Simulation summary

When the reaction BH2* → BH* + H* (decomposition of an adsorbed fragment; the group's H moves to a surface Si atom that is three or more bonds from its site, and its B atom bonds to a surface Si atom that is two bonds from its site) at the two atoms of one dimer (Si-BH2 and Si-H) on otherwise clean Si(001)-2×1 with in-plane strain ε∥ = +3.0% (surface supercell of 2.51 nm²) is calculated with r2SCAN+rVV10 (remark: a bare dimer is flat rather than buckled in some state; its electronic state is in doubt; on this stretched face a flat dimer may be lower; the surface rearranged as it relaxed), the H-Si internuclear distance across the new bond in the optimized product structure is 1.49 Å and the B-Si internuclear distance across the new bond in the optimized product structure is 2.00 Å.
We ran r2SCAN+rVV10 on the reaction SiH3* → SiH2* + H* (decomposition of an adsorbed fragment; the group's H moves to a surface Si atom that is two bonds from its site) at two neighbouring top atoms (Si-SiH3 and bare Si) on otherwise H-covered 4H-SiC(0001) (0.98 nm² cell) and found that its H-Si internuclear distance across the new bond in the optimized product structure is 1.49 Å.